Relaxed structures from a DFT study of interstitial C at the threading edge (a-type) dislocation in AlN (P63mc)

They can include metastable forms and reference structures, such as a clean host or a free molecule. Learned potentials proposed many of the starting structures, and made any amorphous part.

The defect in the perfect supercell (Al336CN336, charge +2), relaxed in r2SCAN:
673
Lattice="17.088 -18.8346 0 20.1949 18.8346 0 0 0 9.9566" pbc="T T T"
Al 18.654 -14.325 0.008
Al 21.816 -14.256 0
Al 4.688 -0.898 0.007
Al 6.33 1.805 0
Al 16.776 -16.91 0.088
Al 1.51 -1.232 0.088
Al 3.53 2.038 0.19
N 17.09 -17.046 1.907
N 15.534 -14.351 1.88
N 18.65 -14.347 1.901
N 21.763 -14.339 1.898
N 10.872 -11.658 1.881
N 13.98 -11.658 1.884
N 17.088 -11.659 1.889
N 20.2 -11.656 1.893
N 23.312 -11.651 1.891
N 9.32 -8.968 1.881
N 12.427 -8.968 1.882
N 15.534 -8.968 1.883
N 18.642 -8.967 1.886
N 21.751 -8.966 1.885
N 24.86 -8.963 1.884
N 7.768 -6.278 1.883
N 10.874 -6.278 1.882
N 13.981 -6.278 1.882
N 17.088 -6.278 1.882
N 20.195 -6.277 1.882
N 23.303 -6.276 1.881
N 26.41 -6.275 1.88
N 29.515 -6.278 1.88
N 6.215 -3.587 1.889
N 9.322 -3.587 1.886
N 12.429 -3.587 1.883
N 15.536 -3.587 1.881
N 18.642 -3.587 1.88
N 21.748 -3.586 1.879
N 24.854 -3.586 1.879
N 27.96 -3.586 1.879
N 31.065 -3.589 1.88
N 1.549 -0.892 1.907
N 4.667 -0.891 1.901
N 7.773 -0.894 1.893
N 10.879 -0.896 1.885
N 13.984 -0.897 1.882
N 17.09 -0.897 1.879
N 20.195 -0.896 1.878
N 23.3 -0.896 1.878
N 26.405 -0.895 1.878
N 29.51 -0.896 1.879
N 32.615 -0.897 1.882
N 35.718 -0.903 1.883
N 6.231 1.801 1.898
N 9.334 1.798 1.891
N 12.436 1.795 1.884
N 15.539 1.794 1.88
N 18.643 1.794 1.878
N 21.748 1.795 1.877
N 24.852 1.795 1.878
N 27.956 1.796 1.879
N 31.059 1.796 1.881
N 34.165 1.796 1.884
N 7.779 4.491 1.894
N 10.882 4.487 1.886
N 13.986 4.485 1.881
N 17.091 4.484 1.879
N 20.196 4.484 1.878
N 23.301 4.485 1.878
N 26.406 4.486 1.878
N 29.512 4.486 1.88
N 32.619 4.486 1.883
N 9.328 7.179 1.886
N 12.432 7.176 1.882
N 15.537 7.173 1.88
N 18.643 7.173 1.879
N 21.749 7.174 1.878
N 24.855 7.176 1.879
N 27.961 7.176 1.88
N 10.877 9.868 1.881
N 13.982 9.864 1.88
N 17.088 9.861 1.879
N 20.195 9.863 1.88
N 23.302 9.865 1.88
N 26.409 9.866 1.881
N 18.639 12.548 1.881
N 15.533 12.553 1.88
N 21.748 12.554 1.883
N 24.855 12.555 1.883
N 17.083 15.242 1.883
N 20.191 15.238 1.883
N 23.301 15.248 1.88
N 3.154 1.821 1.993
Al 13.966 -15.238 2.477
Al 17.087 -15.206 2.492
Al 20.21 -15.181 2.538
Al 12.42 -12.549 2.473
Al 15.529 -12.539 2.478
Al 18.644 -12.53 2.486
Al 21.764 -12.527 2.49
Al 10.872 -9.863 2.471
Al 13.979 -9.857 2.473
Al 17.088 -9.852 2.476
Al 26.415 -9.858 2.474
Al 20.199 -9.85 2.478
Al 23.31 -9.849 2.477
Al 9.324 -7.177 2.472
Al 12.43 -7.172 2.472
Al 15.536 -7.169 2.472
Al 18.643 -7.167 2.473
Al 21.75 -7.166 2.472
Al 24.857 -7.167 2.472
Al 27.961 -7.173 2.47
Al 4.671 -4.498 2.478
Al 7.778 -4.491 2.476
Al 10.882 -4.486 2.473
Al 13.986 -4.483 2.471
Al 17.09 -4.481 2.47
Al 20.195 -4.479 2.47
Al 23.3 -4.48 2.469
Al 26.405 -4.482 2.469
Al 29.507 -4.487 2.47
Al 3.142 -1.815 2.492
Al 6.237 -1.804 2.486
Al 9.337 -1.798 2.478
Al 12.438 -1.795 2.473
Al 15.54 -1.793 2.47
Al 18.643 -1.792 2.469
Al 21.747 -1.792 2.468
Al 24.85 -1.792 2.468
Al 27.952 -1.794 2.469
Al 31.051 -1.799 2.471
Al 34.148 -1.809 2.476
Al 1.568 0.906 2.52
Al 4.725 0.878 2.538
Al 7.801 0.895 2.49
Al 10.894 0.896 2.478
Al 13.992 0.896 2.472
Al 17.093 0.897 2.469
Al 20.196 0.897 2.468
Al 23.298 0.897 2.467
Al 26.4 0.897 2.468
Al 29.499 0.896 2.47
Al 32.595 0.893 2.476
Al 35.683 0.874 2.49
Al 6.24 3.603 2.494
Al 9.34 3.594 2.481
Al 12.439 3.589 2.474
Al 15.541 3.587 2.47
Al 18.644 3.586 2.468
Al 21.748 3.586 2.467
Al 24.851 3.587 2.468
Al 27.954 3.589 2.469
Al 31.056 3.591 2.472
Al 7.782 6.291 2.481
Al 10.884 6.283 2.475
Al 13.986 6.277 2.471
Al 17.09 6.275 2.469
Al 20.195 6.274 2.468
Al 23.301 6.275 2.468
Al 26.406 6.277 2.469
Al 29.51 6.28 2.47
Al 12.43 8.969 2.471
Al 15.533 8.963 2.47
Al 18.64 8.961 2.469
Al 21.748 8.962 2.469
Al 24.856 8.964 2.47
Al 27.962 8.967 2.47
Al 17.079 11.647 2.471
Al 20.192 11.647 2.471
Al 23.304 11.649 2.472
Al 13.976 11.655 2.47
Al 26.414 11.653 2.472
Al 15.52 14.34 2.471
Al 18.624 14.329 2.476
Al 21.748 14.333 2.477
Al 20.152 17.013 2.49
N 13.98 -15.246 4.375
N 17.086 -15.225 4.375
N 20.204 -15.22 4.415
N 12.427 -12.555 4.372
N 15.534 -12.551 4.376
N 18.644 -12.552 4.385
N 21.755 -12.547 4.386
N 10.875 -9.865 4.37
N 13.981 -9.863 4.372
N 17.089 -9.863 4.375
N 20.197 -9.862 4.377
N 23.305 -9.859 4.375
N 26.41 -9.863 4.373
N 9.322 -7.175 4.371
N 12.429 -7.174 4.371
N 15.536 -7.174 4.371
N 18.642 -7.173 4.372
N 21.749 -7.172 4.372
N 24.855 -7.171 4.371
N 27.961 -7.174 4.369
N 4.665 -4.487 4.376
N 7.77 -4.484 4.375
N 10.877 -4.484 4.372
N 13.983 -4.484 4.371
N 17.089 -4.484 4.37
N 20.195 -4.483 4.369
N 23.301 -4.483 4.369
N 26.406 -4.483 4.368
N 29.511 -4.485 4.369
N 3.125 -1.806 4.375
N 6.219 -1.794 4.385
N 9.325 -1.794 4.377
N 12.432 -1.794 4.372
N 15.537 -1.794 4.37
N 18.642 -1.794 4.368
N 21.747 -1.793 4.367
N 24.852 -1.793 4.367
N 27.957 -1.794 4.368
N 31.061 -1.796 4.37
N 34.167 -1.798 4.375
N 4.688 0.892 4.415
N 7.779 0.898 4.386
N 10.883 0.896 4.376
N 13.986 0.896 4.371
N 17.091 0.896 4.368
N 20.195 0.897 4.367
N 23.3 0.897 4.367
N 26.404 0.897 4.367
N 29.508 0.896 4.368
N 32.609 0.895 4.372
N 35.704 0.888 4.37
N 6.22 3.591 4.391
N 9.327 3.589 4.38
N 12.432 3.587 4.373
N 15.537 3.587 4.369
N 18.643 3.587 4.367
N 21.749 3.588 4.367
N 24.854 3.588 4.367
N 27.96 3.588 4.368
N 31.066 3.589 4.37
N 7.772 6.282 4.38
N 10.877 6.279 4.374
N 13.983 6.277 4.37
N 17.089 6.277 4.368
N 20.196 6.278 4.367
N 23.302 6.279 4.367
N 26.409 6.279 4.368
N 29.515 6.279 4.369
N 12.428 8.969 4.37
N 15.533 8.966 4.369
N 18.641 8.967 4.368
N 21.749 8.968 4.369
N 24.856 8.969 4.369
N 27.963 8.969 4.369
N 13.978 11.658 4.369
N 17.083 11.654 4.369
N 20.194 11.657 4.37
N 23.303 11.659 4.372
N 26.411 11.659 4.371
N 15.528 14.347 4.37
N 18.632 14.341 4.372
N 21.749 14.349 4.375
N 20.174 17.024 4.37
N 1.552 0.896 4.465
Al 17.016 -17.003 4.918
Al 1.55 -0.977 4.918
Al 3.167 1.829 4.948
Al 15.514 -14.329 4.97
Al 18.64 -14.326 4.99
Al 21.777 -14.322 4.99
Al 10.868 -11.655 4.96
Al 13.972 -11.648 4.962
Al 17.085 -11.645 4.968
Al 20.2 -11.643 4.972
Al 23.317 -11.642 4.969
Al 9.32 -8.969 4.96
Al 12.425 -8.964 4.96
Al 15.533 -8.961 4.962
Al 18.643 -8.958 4.964
Al 21.753 -8.958 4.965
Al 24.862 -8.959 4.962
Al 7.772 -6.283 4.962
Al 10.877 -6.278 4.961
Al 13.983 -6.275 4.96
Al 17.089 -6.273 4.96
Al 20.196 -6.271 4.96
Al 23.303 -6.272 4.96
Al 26.409 -6.274 4.959
Al 29.512 -6.28 4.959
Al 6.225 -3.597 4.968
Al 9.33 -3.591 4.964
Al 12.434 -3.588 4.961
Al 15.538 -3.585 4.96
Al 18.643 -3.584 4.959
Al 21.748 -3.584 4.958
Al 24.852 -3.585 4.958
Al 27.956 -3.587 4.958
Al 31.058 -3.593 4.959
Al 4.681 -0.91 4.99
Al 7.784 -0.9 4.972
Al 10.887 -0.898 4.965
Al 13.989 -0.897 4.96
Al 17.092 -0.896 4.958
Al 20.195 -0.895 4.957
Al 23.299 -0.895 4.957
Al 26.401 -0.896 4.957
Al 29.502 -0.898 4.958
Al 32.602 -0.902 4.961
Al 35.705 -0.91 4.97
Al 6.252 1.805 4.99
Al 9.344 1.798 4.969
Al 12.441 1.795 4.963
Al 15.542 1.794 4.959
Al 18.644 1.794 4.957
Al 21.747 1.794 4.957
Al 24.849 1.794 4.957
Al 27.95 1.795 4.957
Al 31.047 1.797 4.959
Al 34.14 1.8 4.964
Al 7.788 4.496 4.973
Al 10.888 4.489 4.965
Al 13.989 4.484 4.96
Al 17.092 4.483 4.958
Al 20.196 4.482 4.957
Al 23.3 4.483 4.957
Al 26.403 4.485 4.957
Al 29.506 4.487 4.959
Al 32.608 4.492 4.962
Al 9.332 7.183 4.965
Al 12.434 7.176 4.961
Al 15.537 7.171 4.959
Al 18.642 7.17 4.958
Al 21.748 7.17 4.957
Al 24.854 7.172 4.958
Al 27.959 7.175 4.958
Al 10.878 9.869 4.96
Al 13.981 9.863 4.959
Al 17.085 9.856 4.958
Al 20.194 9.856 4.959
Al 23.302 9.857 4.959
Al 26.41 9.861 4.959
Al 15.527 12.548 4.959
Al 18.633 12.537 4.96
Al 21.747 12.54 4.962
Al 24.86 12.543 4.962
Al 17.073 15.234 4.962
Al 20.182 15.214 4.964
Al 23.31 15.22 4.97
N 17.036 -17.02 6.818
N 1.545 -0.952 6.818
N 18.642 -14.355 6.891
N 15.528 -14.346 6.871
N 21.76 -14.344 6.886
N 10.872 -11.658 6.86
N 13.978 -11.656 6.862
N 17.09 -11.659 6.868
N 20.196 -11.658 6.872
N 23.311 -11.652 6.867
N 9.32 -8.968 6.859
N 12.426 -8.967 6.86
N 15.535 -8.968 6.862
N 18.642 -8.967 6.863
N 21.75 -8.966 6.864
N 24.86 -8.964 6.861
N 7.768 -6.278 6.862
N 10.874 -6.278 6.86
N 13.982 -6.278 6.86
N 17.088 -6.278 6.86
N 20.195 -6.277 6.86
N 23.302 -6.276 6.859
N 26.41 -6.276 6.858
N 29.515 -6.278 6.858
N 6.215 -3.586 6.867
N 9.322 -3.587 6.864
N 12.429 -3.587 6.861
N 15.536 -3.587 6.859
N 18.642 -3.587 6.858
N 21.748 -3.586 6.857
N 24.854 -3.586 6.857
N 27.96 -3.586 6.857
N 31.065 -3.589 6.858
N 4.657 -0.894 6.891
N 7.77 -0.896 6.872
N 10.878 -0.896 6.864
N 13.984 -0.897 6.86
N 17.089 -0.897 6.858
N 20.195 -0.896 6.857
N 23.3 -0.896 6.856
N 26.405 -0.895 6.856
N 29.51 -0.896 6.857
N 32.615 -0.898 6.86
N 35.726 -0.899 6.874
Al 1.515 0.875 6.944
N 3.109 1.795 6.875
N 6.226 1.801 6.886
N 9.333 1.798 6.867
N 12.435 1.795 6.861
N 15.539 1.794 6.858
N 18.643 1.794 6.856
N 21.747 1.794 6.856
N 24.852 1.795 6.856
N 27.955 1.796 6.856
N 31.055 1.797 6.857
N 34.155 1.796 6.862
N 7.777 4.49 6.873
N 10.882 4.487 6.864
N 13.986 4.484 6.859
N 17.091 4.484 6.857
N 20.196 4.484 6.856
N 23.301 4.485 6.856
N 26.406 4.486 6.857
N 29.511 4.487 6.858
N 32.616 4.487 6.862
N 9.327 7.179 6.864
N 12.432 7.176 6.86
N 15.537 7.173 6.858
N 18.643 7.173 6.857
N 21.749 7.174 6.857
N 24.855 7.175 6.857
N 27.961 7.176 6.858
N 10.877 9.868 6.86
N 13.982 9.864 6.858
N 17.087 9.86 6.857
N 20.195 9.862 6.858
N 23.302 9.864 6.859
N 26.409 9.865 6.859
N 18.637 12.544 6.857
N 15.532 12.553 6.858
N 21.748 12.55 6.862
N 24.856 12.553 6.861
N 17.082 15.242 6.86
N 20.186 15.229 6.862
N 23.302 15.24 6.871
Al 13.962 -15.239 7.45
Al 17.075 -15.229 7.446
Al 12.42 -12.548 7.45
Al 10.872 -9.862 7.449
Al 9.324 -7.176 7.45
Al 12.429 -7.172 7.449
Al 15.536 -7.169 7.45
Al 24.857 -7.167 7.449
Al 27.96 -7.173 7.448
Al 13.986 -4.483 7.449
Al 17.09 -4.481 7.449
Al 20.195 -4.48 7.448
Al 23.3 -4.48 7.448
Al 26.404 -4.482 7.447
Al 29.506 -4.488 7.447
Al 3.115 -1.813 7.446
Al 15.54 -1.793 7.448
Al 18.643 -1.792 7.447
Al 21.747 -1.792 7.446
Al 24.85 -1.792 7.446
Al 27.951 -1.795 7.447
Al 31.051 -1.8 7.448
Al 13.992 0.897 7.449
Al 17.093 0.897 7.447
Al 20.195 0.897 7.446
Al 23.298 0.897 7.446
Al 26.399 0.897 7.446
Al 29.497 0.896 7.447
Al 32.589 0.893 7.446
Al 35.684 0.894 7.442
Al 15.541 3.586 7.448
Al 18.644 3.586 7.446
Al 21.747 3.586 7.446
Al 24.851 3.587 7.446
Al 27.953 3.588 7.447
Al 31.054 3.591 7.448
Al 13.986 6.277 7.449
Al 17.09 6.275 7.447
Al 20.195 6.274 7.446
Al 23.301 6.275 7.446
Al 26.406 6.277 7.447
Al 29.51 6.28 7.448
Al 12.429 8.969 7.449
Al 15.533 8.962 7.447
Al 18.64 8.961 7.447
Al 21.748 8.961 7.447
Al 24.856 8.964 7.448
Al 27.962 8.967 7.448
Al 17.079 11.645 7.447
Al 20.19 11.646 7.448
Al 23.304 11.648 7.449
Al 13.975 11.654 7.448
Al 26.414 11.652 7.45
Al 15.519 14.34 7.448
Al 18.621 14.325 7.446
Al 21.745 14.33 7.45
Al 20.169 17.004 7.442
Al 20.21 -15.224 7.467
Al 15.528 -12.537 7.45
Al 18.643 -12.537 7.464
Al 21.761 -12.529 7.457
Al 13.978 -9.856 7.45
Al 17.088 -9.853 7.453
Al 20.198 -9.851 7.455
Al 23.31 -9.85 7.453
Al 26.414 -9.859 7.451
Al 18.643 -7.167 7.451
Al 21.75 -7.166 7.451
Al 4.673 -4.5 7.45
Al 7.777 -4.49 7.453
Al 10.881 -4.486 7.451
Al 6.231 -1.802 7.464
Al 9.335 -1.798 7.455
Al 12.437 -1.795 7.451
Al 34.15 -1.808 7.451
Al 4.688 0.899 7.467
Al 7.798 0.895 7.457
Al 10.893 0.896 7.453
Al 6.237 3.601 7.468
Al 9.339 3.592 7.457
Al 12.439 3.588 7.451
Al 7.781 6.291 7.457
Al 10.884 6.282 7.452
N 1.03 0.595 9.064
N 10.875 -9.864 9.349
N 13.981 -9.86 9.35
N 9.323 -7.175 9.349
N 12.429 -7.173 9.349
N 15.536 -7.173 9.349
N 21.748 -7.17 9.35
N 24.856 -7.168 9.348
N 27.96 -7.174 9.348
N 13.984 -4.484 9.349
N 17.089 -4.483 9.348
N 20.195 -4.482 9.347
N 23.3 -4.482 9.347
N 26.405 -4.482 9.346
N 29.508 -4.487 9.347
N 15.538 -1.794 9.348
N 18.643 -1.793 9.346
N 21.747 -1.793 9.346
N 24.851 -1.793 9.345
N 27.954 -1.795 9.346
N 31.054 -1.8 9.347
N 34.152 -1.807 9.35
N 13.99 0.896 9.349
N 17.092 0.896 9.346
N 20.195 0.897 9.345
N 23.299 0.897 9.345
N 26.401 0.897 9.345
N 29.498 0.895 9.346
N 32.58 0.888 9.346
N 15.538 3.587 9.347
N 18.643 3.587 9.346
N 21.749 3.588 9.345
N 24.854 3.588 9.345
N 27.959 3.589 9.346
N 31.064 3.588 9.349
N 13.983 6.277 9.348
N 17.089 6.277 9.346
N 20.196 6.278 9.346
N 23.302 6.278 9.346
N 26.409 6.279 9.346
N 29.515 6.28 9.348
N 12.427 8.968 9.348
N 15.532 8.964 9.347
N 18.641 8.966 9.347
N 21.749 8.968 9.347
N 24.857 8.969 9.347
N 27.964 8.969 9.348
N 17.077 11.647 9.347
N 13.975 11.656 9.347
N 20.192 11.655 9.349
N 23.305 11.658 9.35
N 26.413 11.657 9.349
N 15.521 14.342 9.348
N 18.612 14.319 9.346
N 13.976 -15.246 9.355
N 17.085 -15.245 9.36
N 20.251 -15.173 9.377
N 12.427 -12.553 9.35
N 18.644 -12.553 9.364
N 15.534 -12.54 9.351
N 21.766 -12.509 9.355
N 17.09 -9.861 9.353
N 20.195 -9.856 9.355
N 26.411 -9.861 9.351
N 23.309 -9.848 9.352
N 18.642 -7.171 9.35
N 4.674 -4.492 9.35
N 7.773 -4.485 9.353
N 10.878 -4.485 9.351
N 3.107 -1.796 9.36
N 6.218 -1.793 9.364
N 9.33 -1.798 9.355
N 12.434 -1.796 9.35
N 4.753 0.909 9.377
N 7.818 0.889 9.355
N 10.894 0.894 9.352
N 35.638 0.889 9.356
N 6.231 3.597 9.374
N 9.332 3.589 9.358
N 12.434 3.587 9.351
N 7.774 6.287 9.358
N 10.878 6.28 9.352
N 21.747 14.346 9.355
N 20.142 16.967 9.356
C 1.98 1.142 9.478
Al 15.501 -14.304 9.94
Al 10.867 -11.654 9.938
Al 13.97 -11.643 9.941
Al 17.087 -11.641 9.947
Al 20.2 -11.634 9.95
Al 23.328 -11.624 9.948
Al 9.32 -8.969 9.938
Al 12.425 -8.963 9.939
Al 15.533 -8.96 9.94
Al 18.642 -8.955 9.943
Al 21.753 -8.954 9.942
Al 24.865 -8.954 9.941
Al 7.773 -6.284 9.94
Al 10.878 -6.278 9.939
Al 13.983 -6.275 9.939
Al 17.089 -6.272 9.939
Al 20.196 -6.27 9.939
Al 23.303 -6.271 9.938
Al 26.409 -6.273 9.937
Al 29.511 -6.281 9.937
Al 6.229 -3.597 9.946
Al 9.332 -3.593 9.943
Al 12.435 -3.588 9.94
Al 15.538 -3.585 9.938
Al 18.643 -3.584 9.937
Al 21.748 -3.583 9.936
Al 24.852 -3.584 9.936
Al 27.954 -3.588 9.936
Al 31.053 -3.595 9.937
Al 7.792 -0.905 9.95
Al 10.89 -0.899 9.942
Al 13.99 -0.897 9.939
Al 17.092 -0.896 9.937
Al 20.195 -0.895 9.935
Al 23.298 -0.895 9.935
Al 26.399 -0.896 9.935
Al 29.498 -0.899 9.936
Al 32.591 -0.907 9.939
Al 35.679 -0.925 9.947
Al 9.366 1.798 9.948
Al 12.448 1.795 9.941
Al 15.544 1.794 9.937
Al 18.645 1.794 9.936
Al 21.747 1.794 9.935
Al 24.848 1.795 9.935
Al 27.945 1.795 9.936
Al 31.031 1.796 9.939
Al 34.08 1.801 9.945
Al 10.893 4.49 9.943
Al 13.991 4.484 9.939
Al 17.092 4.482 9.936
Al 20.196 4.482 9.935
Al 23.299 4.483 9.935
Al 26.402 4.485 9.936
Al 29.503 4.488 9.937
Al 32.602 4.496 9.941
Al 9.335 7.186 9.943
Al 12.435 7.177 9.939
Al 15.537 7.17 9.937
Al 18.642 7.169 9.936
Al 21.748 7.17 9.936
Al 24.854 7.172 9.936
Al 27.958 7.175 9.937
Al 10.878 9.869 9.939
Al 13.98 9.861 9.937
Al 17.083 9.852 9.937
Al 20.194 9.853 9.937
Al 23.303 9.856 9.937
Al 26.411 9.859 9.938
Al 15.524 12.544 9.937
Al 18.625 12.524 9.939
Al 21.748 12.533 9.941
Al 24.864 12.538 9.941
Al 17.063 15.226 9.939
Al 20.153 15.161 9.945
Al 23.325 15.195 9.94
Al 7.801 4.504 9.953
